Calculated properties

Ba3 Nb2 O9 Sr1 in P6_3/mmc, +1% (0001) biaxial strain by DFT (r2SCAN) -> perpendicular strain ε⊥ along the (0001) normal -0.836 %
HfZrCu2Ga2 in P-6m2, -0.5% uniaxial strain along [0001] by optB88-vdW -> mean density of states in a window of roughly ±0.4 eV centred on EF 0.674 states/eV per atom